Within RPA@r2SCAN, AlNi2Ta (P4/mmm) is found to have a formation energy of -0.40 eV per atom. BaCuPb2 (Cmcm) was studied in PET-OMat-S (machine-learned potential), where its formation energy equals -0.30 eV per atom. Within r²SCAN, ordered Sc0.8Al0.2N (I4/m) is found to have a formation energy of -1.98 eV per atom. Ag2GeHgSSe3 (Cm) was studied in PET-OMAD-S+D3(BJ) (machine-learned potential), where its formation energy equals -0.14 eV per atom. C6H6AlIO2 (P-1) was studied in MS1 (remark: doubtful: it includes the strain energy of another functional's geometry), where its formation energy equals -0.43 eV per atom. Within MACE-MPA-0 (machine-learned potential), Li5O5P (C2/m) is found to have a formation energy of -2.08 eV per atom. Within PBEsol, Al5Ru6Sn (Cmmm) is found to have a formation energy of -0.54 eV per atom. Within PBEsol, As2GeHf6 (P3) is found to have a formation energy of -0.77 eV per atom.